A neutral Cu vacancy (site 6 of 6) in Mg3Cu8In (Cm) (36-atom cell) was studied in DFT (PBEsol), where its near-Fermi-level density of states (DOS, window half-width ≈ 0.4 eV) equals 0.388 states/eV per atom. Within DFT-LDA, a neutral Ti vacancy in Ti2IrAl3 (P63/mmc) (36-atom cell) is found to have a near-Fermi-level density of states (DOS, window half-width ≈ 0.4 eV) of 0.970 states/eV per atom, a total spin moment per cell of 0.004 μB and a maximum local spin moment of 0.001 μB. Mo2CuAl9 (#149) was studied in v2-sregTM, where its near-Fermi-level density of states (DOS, window half-width ≈ 0.4 eV) equals 0.479 states/eV per atom. Sr2Pd2Ag (#127) was studied in MS-PBEl, where its near-Fermi-level density of states (DOS, window half-width ≈ 0.4 eV) equals 0.434 states/eV per atom. Ba2Pt6SnGe (#12) was studied in r²SCAN+SOC, where its near-Fermi-level density of states (DOS, window half-width ≈ 0.4 eV) equals 0.334 states/eV per atom. Within rev-vdW-DF2, a Cd dopant on an Al site in B2 cobalt monoaluminide (1 out of 16) is found to have a near-Fermi-level density of states (DOS, window half-width ≈ 0.4 eV) of 0.470 states/eV per atom. A neutral Pt interstitial in V2Pt3Se5Te5 (P1) (30-atom cell) was studied in HSE06+D3(BJ), where its near-Fermi-level density of states (DOS, window half-width ≈ 0.4 eV) equals 0.198 states/eV per atom, its near-E_F spin polarization equals 8.73 %, its total spin moment per cell equals 6.139 μB and its maximum local spin moment equals 1.761 μB. Within r2SCAN meta-GGA, neutral H at an interstitial site in Sn3GeSi10 (#8) (supercell size: 42 atoms) is found to have a near-Fermi-level density of states (DOS, window half-width ≈ 0.4 eV) of 0.073 states/eV per atom. Mg2La8In (C2/m) was studied in r²SCAN+SOC, where its near-Fermi-level density of states (DOS, window half-width ≈ 0.4 eV) equals 1.077 states/eV per atom. Within DFT (PBEsol), a neutral Mo-on-Se antisite (site 2 of 5) in a sheet of NbMo4SSe9 (30-atom cell) is found to have a near-Fermi-level density of states (DOS, window half-width ≈ 0.4 eV) of 0.135 states/eV per atom. S substituting for Se in ZrGaSe (P4/nmm) (1 in 8) was studied in DFT-LDA, where its near-Fermi-level density of states (DOS, window half-width ≈ 0.4 eV) equals 0.509 states/eV per atom. Zr2TaNbN4 (P3m1) was studied in DFT (PBEsol), where its near-Fermi-level density of states (DOS, window half-width ≈ 0.4 eV) equals 0.307 states/eV per atom. W3Ir (#223) was studied in HSE06 hybrid DFT, where its near-Fermi-level density of states (DOS, window half-width ≈ 0.4 eV) equals 0.706 states/eV per atom. Y substituting for Sr in SrPd4Si (Pmma) (1 in 4) was studied in PBEsol+SOC, where its near-Fermi-level density of states (DOS, window half-width ≈ 0.4 eV) equals 0.336 states/eV per atom. ScIrRh6 (#225) was studied in DFT (PBEsol), where its near-Fermi-level density of states (DOS, window half-width ≈ 0.4 eV) equals 0.899 states/eV per atom. Within vdW-DF-cx, PtNi2Te3Se3 (R3) is found to have a near-Fermi-level density of states (DOS, window half-width ≈ 0.4 eV) of 0.469 states/eV per atom. A neutral Sn vacancy in Ba4Sn2Bi5 (P-1) (33-atom cell) was studied in DFT (PBEsol), where its near-Fermi-level density of states (DOS, window half-width ≈ 0.4 eV) equals 0.507 states/eV per atom. Within optPBE-vdW, LaPdAs (#63) (remark: doubtful: the average over energy may be far from the value at the Fermi level itself, and can even change the other way) is found to have a near-Fermi-level density of states (DOS, window half-width ≈ 0.4 eV) of 0.498 states/eV per atom. A N dopant on a B site (9-fold site) in ZrNbB2 (#5) (1 out of 14) was studied in r2SCAN meta-GGA, where its near-Fermi-level density of states (DOS, window half-width ≈ 0.4 eV) equals 0.316 states/eV per atom. Within rev-vdW-DF2, ScZr2In3 (#65) is found to have a near-Fermi-level density of states (DOS, window half-width ≈ 0.4 eV) of 0.826 states/eV per atom. Neutral N at an interstitial site in La2PdAgGe2 (#187) (supercell size: 24 atoms) was studied in optB88-vdW, where its near-Fermi-level density of states (DOS, window half-width ≈ 0.4 eV) equals 0.576 states/eV per atom. Within r2SCAN meta-GGA, a neutral Si interstitial in La2Ru5Si4 (Fmmm) (33-atom cell) (remark: doubtful: the average over energy may be far from the value at the Fermi level itself, and can even change the other way) is found to have a near-Fermi-level density of states (DOS, window half-width ≈ 0.4 eV) of 0.319 states/eV per atom. Within SOGGA11, MAX-phase Ta2GaC is found to have a near-Fermi-level density of states (DOS, window half-width ≈ 0.4 eV) of 0.353 states/eV per atom. Within DFT (PBEsol), a neutral missing S atom in ordered ScTe0.5S0.5 (#160) (supercell size: 28 atoms) is found to have a near-Fermi-level density of states (DOS, window half-width ≈ 0.4 eV) of 0.473 states/eV per atom.